Computed values

formula, space group, system, functional, remark, result
Ni₂Al₃, P3̄m1, "silicon at the aluminum position, the lowest of the inequivalent sites", DFT (r2SCAN), -, partial charge on silicon from Bader analysis 0.15 e; magnetic moment on the Si atom 0 Bohr magnetons; defect relaxation volume -3.0 Å3; minimum Si-Ni distance 2.35 Å; minimum Si-Al distance 2.89 Å
bare β-Si₃N₄ (0001) surface, -, "Si atom (bonded to 2 C and 2 N, and to N of the surface) of intact adsorbed SiMe2(NMe2)2, coverage 0.67 per nm²", r2SCAN on r2SCAN+rVV10 geometries, "the surface is metastable, as it has a lower form; at best metastable, as a reacted form is lower", "ground-state Bader charge of Si 2.85 e; QTAIM charge of Si in the presence of the core hole, including the hole's charge 2.04 e; number of electrons gained by the adsorbate on core-hole formation from Bader analysis, which overestimates the charge transfer 0.32"